Computed values

## Si dangling bond with two Si back bonds and one O back bond near the Si(001)/HfO2 interface after S addition, 0.5 Å below the upper HfO2/Si(001) interface (interface 1), in the Si
TASK results
remark: one site in one model; a metastable level in HSE06; a lower structure may be missing; the passivant also bonds to other atoms; the defect moves or rebonds away from this site; the same calculation in HSE06 missed its lab check
transition level above valence band of Si (+1/0): 0.17 eV

## fluorine–oxygen-vacancy complex in the vicinity of the Si(001)–Si4O5N2 interface, z = 4.7 Å into amorphous Si4O5N2, with z = 0 at interface 1
r2SCAN results
remark: one site in one model; its depth differs with its charge; the same calculation in HSE06 missed its lab check
transition level above valence band of Si (+1/0): 0.24 eV

## Pt on Si's site with added H near the interface of Si3N4 on Si(001), 3.9 Å into the Si from interface 1
HSE06 results
remark: one site in one model; not checked against measurements
transition level above valence band of Si (+1/0): 0.23 eV
transition level above valence band of Si (0/-1): 0.54 eV

## O vacancy near the interface of Al2O3/SiO2 on the (001) surface of Si, 1.4 Å into amorphous SiO2 from interface 4, the lower (001) face of Si against SiO2, site bonded to 2 Si
TASK results
remark: one site in one model; a metastable level in HSE06; includes a wider rearrangement of the stack; the same calculation in HSE06 missed its lab check
transition level above valence band of Si (+2/+1): 0.09 eV

## oxygen vacancy near the HfSiO4/Si(001) interface, a-HfSiO4 region, 0.4 Å from interface 1 (top face of Si(001) facing HfSiO4)
HISS results
remark: one site in one model; a lower structure may be missing; the same calculation in HSE06 missed its lab check
transition level above valence band of Si (+2/0): 0.13 eV

## Si vacancy with added H near the interface of SiO2 on Si(001) (model 3), depth in Si = 3.4 Å, relative to interface 1
HISS results
remark: one site in one model; includes a wider rearrangement of the stack; its rebonding leaves an atom further out short of a bond; the same calculation in HSE06 missed its lab check
transition level above valence band of Si (+1/0): 0.39 eV
transition level above valence band of Si (0/-1): 1.16 eV

## interstitial H near the interface of Hf0.5Zr0.5O2/SiO2 on Si(001), 1.3 Å into the amorphous SiO2 from interface 1, the upper (001) face of Si against SiO2, bonded to 1 Si at charge +1, bonded to 1 Si at charge -1
HISS results
remark: one site in one model; its rebonding leaves an atom further out short of a bond; not converged with the cell's size; the same calculation in HSE06 missed its lab check
transition level above valence band of Si (+1/0): 0.41 eV

## nitrogen vacancy near the Si2N2O/Si(001) interface, Δz = 0.2 Å into Si from interface 1, site with coordination 3 (all Si)
TASK results
remark: one site in one model; the defect moves or rebonds away from this site; the same calculation in HSE06 missed its lab check
transition level above valence band of Si (+1/0): 0.36 eV